Calculated properties

Calculations on Hf1 Nb1 Si8 Ta6 (space group Amm2) with PET-OMat-S (machine-learned potential) yield a bulk modulus K of 167 GPa.
With MACE-MPA-0 (machine-learned potential), we obtain for ordered TiGa0.5Al0.5 (space group Pmmm) a bulk modulus K of 121 GPa.
Calculations on Ge2 Si2 Ti1 Zr1 (space group C2) with PET-OMAD-S (machine-learned potential) yield a bulk modulus K of 120 GPa.
With GGA-PBEsol, we obtain for CuNiSn8 (space group C222) a bulk modulus K of 65 GPa.
With EAM (force field), we obtain for Ni3Al4 (space group C2/m) a bulk modulus K of 135 GPa.
With GGA-PBEsol, we obtain for Al2 B3 Ga1 In2 P8 (space group Pm) a bulk modulus K of 98 GPa.
Calculations on Al1 In1 S3 (space group R3c) with MACE-MPA-0 (machine-learned potential) yield a bulk modulus K of 81 GPa.
With PET-OMat-S (machine-learned potential), we obtain for Fe2 Ni3 Zn1 (space group P4/mmm) a bulk modulus K of 165 GPa.
With LDA, we obtain for Al2 As5 Ga2 In1 (space group Imm2) a bulk modulus K of 72 GPa.
With PET-OMAD-S (machine-learned potential), we obtain for Al6 B1 Ga4 In1 Sb12 (space group Cm) a bulk modulus K of 52 GPa.
With GGA-PBEsol, we obtain for Al2 B1 Ga1 N2 P2 (space group Pm) a bulk modulus K of 142 GPa.
With PET-OMat-S (machine-learned potential), we obtain for Ca1 Co4 Mg1 O8 (space group Amm2) a bulk modulus K of 168 GPa.
With GGA-PBE, we obtain for Al1 Ga2 In2 N6 Sc1 (space group Cm) a bulk modulus K of 149 GPa.
Calculations on Mo1 O8 Sn2 V1 (space group Imm2) with PET-OMat-S (machine-learned potential) yield a bulk modulus K of 195 GPa.
Calculations on Ge1 Mg1 O4 Zn1 (space group Imma) with rigid-ion Morse (force field) yield a bulk modulus K of 177 GPa.
With PET-OMat-S (machine-learned potential), we obtain for Cu1 Sn4 (space group Ccce) a bulk modulus K of 45 GPa.